DFT results

GLLB-SC gives a CaSrSTe(11-20) slab (R3m) (6.6 Å thin film) a theoretical lowest direct bandgap of 3.800 eV.
GGA-PBE predicts that ZnMgSe2 (P3m1) has an effective mass of electrons of 0.14 m₀.